At the DFT (PBEsol) level, Mg3CdZn2Te3S3 [Pm] shows a formation energy of -0.8 eV per atom.
According to hybrid DFT (HSE06), the Pd_Sn defect in stannite copper cadmium tin selenide [I-42m] (1 out of 4) has a theoretical gap between filled and empty levels of 0.000 eV.
At the optB88-vdW level, the Te_P defect in TaCo2P2 [P-3m1] (1 out of 12) shows a density of states within about 0.4 eV of the Fermi level of 0.633 states/eV per atom.
At the r2SCAN+rVV10 level, a neutral Mn-on-Pt antisite (next to 2 Mn and 10 Pt) in MnPt8 [I4/mmm] (27-atom cell) (remark: doubtful) shows a net spin moment of the cell of 19.64 μB.
According to hybrid DFT (HSE06), the neutral V_Sn defect (site 2 of 3) in In2Sn3S7 [P2_1/m] (vs. pure elements, 48 atoms/cell) has a formation energy of 1.3 eV.
At the DFT (LDA) level, GaAl2P3 [P3m1] shows a theoretical widest gap near the Fermi level of 1.401 eV and a theoretical gap between filled and empty levels of 1.401 eV.
According to OFR2, the neutral V_Ba defect (site 1 of 2) in Ba3ScFe2O9 [P-3m1] (simulation box of 30 atoms) has a density of states within about 0.4 eV of the Fermi level of 0.300 states/eV per atom, a spin polarisation near the Fermi level of -48.89 %, a net spin moment of the cell of 12.09 μB and a largest spin moment on one atom of 2.231 μB.
At the DFT (PBEsol) level, HfAlC2 [P4/mmm] shows a theoretical band gap of 0.0 eV.